{"formula": "amorphous Ga-Zn oxide (Ga:Zn = 5:1)", "case": "Ga atom (bonded to 4 O at 1.81 to 1.86 Å) (the highest in coupling of 3 such), defect-free, quenched sample 8", "xc": "LAK on r2SCAN geometries", "remark": "such values missed their lab check; a learned potential made the glass", "gallium-71 quadrupolar coupling C_Q [MHz]": 10.6}
{"formula": "amorphous 2:3:1 indium-gallium-zinc oxide", "case": "Ga atom (bonded to 5 O; 3.81 Å from the defect) at an O vacancy (charge +2; the missing O was bonded to 1 In and 2 Ga; nearest metals Ga at 2.3 Å, Ga at 2.4 Å, In at 2.6 Å, Zn at 2.8 Å and Ga at 3.1 Å)", "xc": "HSE06 on r2SCAN geometries", "remark": "such values missed their lab check; a learned potential made the glass; includes a lasting rearrangement of the glass", "gallium-71 quadrupolar coupling C_Q [MHz]": -9.6}